Q: What does r²SCAN+rVV10 give for an isolated Pb adatom on Ag(111)?
A: The nearest-neighbour distance to Ag at the saddle point for the most facile hop is 2.77 angstrom, the perpendicular height at the transition state for the most favourable hop, referenced to the clean surface's highest atom is 2.23 angstrom, the net atomic charge from Bader analysis at the saddle of the easiest hop is 0.35 e and the magnitude of the adatom's Hirshfeld spin moment at the transition state of the lowest-barrier hop is 0.00 μB.